Calculated properties

[GGA-PBEsol] PdRu₃ (Imm2): energy of formation = 0.17 eV per atom
[GGA-PBEsol] InGaNAs (P3m1): volume = 18.8 Å³ per atom
[SevenNet-0 (machine-learned potential)] SnF₂ (P4₁2₁2), (001) slab, film thickness 10.6 Å: surface energy = 0.14 J/m²
[GGA-PBEsol] ScAlO3 (R32): lattice constant a = 5.068 Å, lattice constant c = 13.56 Å
[r²SCAN] ordered TaAs₀.₇₅P₀.₂₅ (C2): theoretical widest gap near the Fermi level = 0.239 eV
[DFT-LDA] willemite-II Si₃N₄, oxygen on the nitrogen site (O_N), 1 in every 16 substituted: lattice constant a = 6.441 Å, mean distance from the doped site to its 3 nearest neighbours = 1.811 Å, change in volume per atom = 0.702 %
[GGA-PBEsol] Co3Pd2 (C2/m): shortest distance between two atoms = 2.465 Å
[r²SCAN+D4] BaMg₂N₂ (P2/m), (110) slab, film thickness 10.7 Å: density of states within about 0.2 eV of the Fermi level = 0.061 states/eV per atom
[rSCAN] InCl (Cmcm): theoretical band gap = 1.40 eV
[GGA-PBEsol] CoNi₃Si₈ (Cmmm), arsenic on the silicon site (As_Si) (next to 2 Co, 2 Ni and 6 Si), 1 in every 16 substituted: lattice constant a = 7.620 Å, lattice constant b = 10.77 Å, lattice constant c = 3.812 Å, mean distance from the doped site to its 10 nearest neighbours = 2.580 Å, change in volume per atom = 1.889 %
[WC] ordered Ta₀.₄Nb₀.₆N (Amm2), (010) slab, film thickness 14.8 Å: density of states within about 0.2 eV of the Fermi level = 0.347 states/eV per atom
[DFT-LDA] MgCuO₂ (I4₁/amd), neutral copper vacancy (V_Cu), supercell size: 32 atoms: density of states within about 0.4 eV of the Fermi level = 0.361 states/eV per atom
[HSE06@PBE] CdZnS2 (P3m1): theoretical widest gap near the Fermi level = 2.449 eV, theoretical gap between filled and empty levels = 2.449 eV
[GGA-PBEsol] VGe₂ (P6₂22), (0001) slab, film thickness 4.4 Å: mean distance to the nearest neighbour = 2.501 Å, distance between the film's outermost nuclei = 2.467 Å, shortest distance between two atoms = 2.501 Å
[PBE+D3(BJ)] 1T-NbS₂, bromine on the sulfur site (Br_S), +1% (0001) epitaxial strain, dopant fraction 1/18: lattice constant a = 3.350 Å, lattice constant c = 5.800 Å, mean distance from the doped site to its 3 nearest neighbours = 2.720 Å, change in volume per atom = 1.645 %
[rev-vdW-DF2] ordered W₀.₅Mo₀.₅Te₂ (Pmn2₁), ultrathin sheet, 2-layer stack: work function = 4.69 eV